First-principles data

The reaction Si-CH3 + HF → Si-F + CH4 of one molecule with one Si-CH3 bond in carbon-doped oxide (SiCOH) with two CH3 for every three Si (amorphous Si27C18O45H54 model) (at one 1.84 Å bond picked for a low product, with the attacked Si bonded to 3 O and 1 C, and the leaving C to 3 H and 1 Si at angles of 107°, 112° and 113° to the bond, before the molecule comes) was studied in r2SCAN+rVV10 (remark: the glass is a bond-switching model), where its atoms-in-molecules (AIM) charge on the Si undergoing attack equals 3.15 e and its Bader charge q(C) of the leaving atom equals -0.76 e.